Calculated properties

According to DFT-r2SCAN, rock-salt InSb [Fm-3m] (+1.5% biaxial strain in the (001) plane) has a lowest optical phonon at the zone centre (negative if imaginary) of 82.14 cm⁻¹.
According to DFT-r2SCAN, orthorhombic Bi3 Cu1 Hf1 Ti1 [Pmm2] (remark: doubtful: it includes the strain energy of another functional's geometry) has a formation energy of 0.0 eV/atom.
According to DFT-r2SCAN, K2Se3 [Cmc21] has a lowest optical phonon at the zone centre (negative if imaginary) of 49.88 cm⁻¹.
At the DFT-PBEsol level, rhombohedral Mo1 Nb1 [R-3m] shows a formation energy of 0.3 eV/atom.
At the GFN1-xTB (tight binding) level, 2H-Si0.5Ge0.5 shows a volume of 23 Å³/atom.
At the PET-MAD-S 1.6 (machine-learned potential) level, tetragonal Cu1 In2 P1 S2 [I-4m2] shows a lowest optical phonon at the zone centre (negative if imaginary) of 58.92 cm⁻¹.
At the MACE-MPA-0 (machine-learned potential) level, tetragonal Ag1 Cu1 S4 Sc2 [I-4] (remark: without LO-TO splitting) shows a highest zone-center phonon of 324 cm-1.
At the WC level, rock-salt vanadium monohydride shows a formation energy of -0.2 eV/atom.
According to PBE+D3(BJ), trigonal Pt2 Se4 Te2 V1 [P-3m1] (at 4 GPa) has a density of states within about 0.2 eV of the Fermi level of 0.471 states/eV per atom, a spin polarisation near the Fermi level of 67.28 % and a largest spin moment on one atom of 1.655 μB.
According to DFT-PBEsol, Mg3Zr2O7 [Cmc21] has a volume of 11 Å³/atom.
According to WC, cubic Bi1 Ca3 Cl3 [Pm-3m] has an electron effective mass of 0.42 m_e.
At the DFT-PBE level, tetragonal ordered Cd0.25Zn0.75S0.5Te0.5 [P-4m2] (-0.8% biaxial strain in the (001) plane) shows an electron effective mass of 0.09 m_e.
According to SCAN, hexagonal FeSb (iron monoantimonide) [P63/mmc] (spins alternating (10-10) planes) has a calculated band gap of 0.0 eV.
According to rigid-ion Morse (force field), cubic strontium titanate [Pm-3m] (+0.8% uniaxial strain along [110]) has an energy relative to the unstrained cell of 0.601 meV/atom and a uniaxial stress, positive in tension of 1.987 GPa.
According to DFT-PBEsol, tetragonal ordered W0.5Mo0.5O3 [P4cc] (+2% biaxial strain in the (110) plane) (remark: doubtful) has an electron effective mass of 0.28 m_e.
At the PET-MAD-S 1.6+D3(BJ) (machine-learned potential) level, trigonal ordered Mg0.5Zn0.5Se [P3m1] (P3m1 order with 38% unlike pairs) shows a volume of 24 Å³/atom.
According to MS2, orthorhombic Si2 Ti1 V1 [Cmmm] (+3% uniaxial strain along [001]) has a density of states within about 0.2 eV of the Fermi level of 0.629 states/eV per atom, a mean Fermi velocity of 3.481 10⁵ m/s and a uniaxial stress, positive in tension of 4.748 GPa.
According to DFT-r2SCAN, hexagonal ordered ZrTa0.5Nb0.5N2 [P-6m2] has a density of states within about 0.2 eV of the Fermi level of 0.388 states/eV per atom.
According to PET-OMat-S (machine-learned potential), trigonal CsBiMo2O8 (cesium bismuth molybdate) [P-3m1] has a bulk modulus of 21 GPa.
According to DFT-r2SCAN, tetragonal Fe2 Pt1 Ru1 [P4/mmm] has a density of states within about 0.4 eV of the Fermi level of 0.688 states/eV per atom and a largest spin moment on one atom of 3.090 μB.
According to MACE-MPA-0 (machine-learned potential), MgHfO3 [P4mm] (remark: doubtful: it relaxed to a cell whose proportions differ from the given one's by over 8%) has a formation energy of -3.0 eV/atom.
According to DFT-PBE, open-framework silicon (Si24) (at 4 GPa) has a hole mass (harmonic mean over directions) of 0.300 m_e. When Si (diamond, Fd-3m) at ambient pressure is measured, the hole mass is 0.5 m_e (298 K).
At the PET-MAD-S 1.6 (machine-learned potential) level, orthorhombic Ag1 Cu1 S6 Ta2 [Cmmm] shows a volume of 20 Å³/atom.
At the PW91 level, hexagonal ordered InGa0.5Al0.5Se3 [P-6m2] (at 1 GPa) shows a volume of 25 Å³/atom.
According to DFT-PBE, a freestanding sheet of Br4 Cd1 Co1 (+1% biaxial strain in its plane) has a mean distance to the nearest neighbour of 2.658 Å, a height between the outermost atoms of 2.989 Å, a shortest distance from Cd to its first shell of neighbours of 2.799 Å and a longest distance from Cd to its first shell of neighbours of 2.817 Å.
At the DFT-PBE level, hexagonal Ir4 Pd1 Si1 [P-6m2] shows a volume of 14 Å³/atom.
According to DFT-PBEsol, BeZnSeTe [P3m1] (+3% biaxial strain in the (0001) plane, other dimensions held) has a mean distance to the nearest neighbour of 2.443 Å, a shortest distance from Te to its first shell of neighbours of 2.453 Å and a longest distance from Te to its first shell of neighbours of 2.578 Å.
At the DFT-PBE level, hexagonal Cd5 Pd5 Sr2 [P-6m2] (+1.2% biaxial strain in the (0001) plane) shows a strain normal to the (0001) plane of -0.875 %.
According to DFT-PBEsol, rhombohedral B1 C4 Hf3 Sc2 [R3m] has a volume of 13 Å³/atom.
At the MS2 level, α-Ti [P63/mmc] shows a density of states within about 0.2 eV of the Fermi level of 0.902 states/eV per atom and a mean Fermi velocity of 3.163 10⁵ m/s.
According to DFT-PBE, Rb2S3 [Cmc21] (+0.5% biaxial strain in the (100) plane) has a longest distance from Rb to its first shell of neighbours of 3.862 Å and a strain normal to the (100) plane of -0.338 %.
At the PET-OMat-S (machine-learned potential) level, tetragonal K1 Li1 Se1 [P4/nmm] (+1.6% uniaxial strain along [100], other dimensions held) shows an energy relative to the unstrained cell of 0.919 meV/atom and a uniaxial stress, positive in tension of 0.733 GPa.